formula & symmetry & case & expt. & functional & theoretical E$_{gap}$ [eV] \\
\hline
TaMoRu2Ni2Si6 & Cm & +2% uniaxial strain along [001] & - & DFT-r2SCAN & 0.00 \\
MgF$_{2}$ & Cmce & - & MgF2 (P42/mnm): band gap 12.2 eV & RS-DDH & 12.72 \\
CoGe2 & I4/mmm & - & CoGe2 (phase not stated): band gap 0 eV (metallic, no gap) & DFT-HSE06 & 0.00 \\
Mg2VSb3 & Cmc21 & on the lattice of Mg2PSb3 & - & SCAN & 0.00 \\
HfWO$_{5}$ & Pm & +1% biaxial strain parallel to (001) & - & mBJ & 2.17 \\
SrCuCrS$_{3}$ & P2$_{1}$/m & 90° spiral magnetic order & - & WC & 0.36 \\
Cs$_{6}$OS$_{2}$ & P-3m1 & under 0.5 GPa & - & DD-r2SCANH & 3.94 \\
rock-salt TaC & Fm-3m & under uniaxial strain of +1.6% in the [110] direction & - & BLYP & 0.00 \\
BaHgP & P6$_{3}$/mmc & - & - & sX-LDA & 0.00 \\
HfSnPtS$_{6}$ & P-31m & - & - & DFT-HSE06 & 2.27 \\
C$_{24}$H$_{18}$N$_{6}$ & P-1 & -1.2% biaxial strain parallel to (010) & - & r2SCAN+D3(BJ) & 0.22 \\
Zr3O & P6322 & +1% biaxial strain in the (0001) plane & - & DFT-HSE06 & 0.00 \\
Ag$_{12}$NiIn$_{3}$ & P4/mmm & uniaxial ε_[001] = +2.4%, ε$_{⊥}$ = 0 & - & SOGGA11 & 0.00 \\
Y$_{3}$Tl & Pm-3m & +1.5% biaxial strain parallel to (111) & - & DFT-r2SCAN & 0.00 \\
SnGaSiN$_{3}$ & Cc & - & - & DFT-HSE06 & 2.63 \\
Sr$_{2}$BiSbO$_{4}$BrCl & Pm & under 4 GPa & - & DFT-HSE06 & 4.44 \\
C$_{4}$H$_{11}$NO$_{2}$Se & Pmn2$_{1}$ & - & - & DSH & 8.31 \\
In$_{2}$Al$_{5}$As$_{4}$Sb$_{3}$ & R3m & - & - & DFT-HSE06 & 0.34 \\
LiNaBi$_{2}$Te$_{4}$ & P2/m & - & - & DFT-HSE06 & 1.58 \\
Lu$_{2}$Bi$_{4}$O$_{9}$ & C2 & using the La$_{2}$Bi$_{4}$O$_{9}$ cell parameters & - & HSE12s & 2.56 \\
C7H9NO2S & P1 & - & - & HISS & 5.48 \\
BaNiPdP$_{4}$ & I-4m2 & - & - & r2SCAN+rVV10 & 0.00 \\
NbMn$_{2}$Te$_{6}$ & C2/m & -0.8% biaxial strain parallel to (010) & - & PBEsol+DMFT & 0.00 \\
SnPb$_{4}$S$_{2}$Te$_{3}$ & I4mm & - & - & DFT-HSE06 & 0.28 \\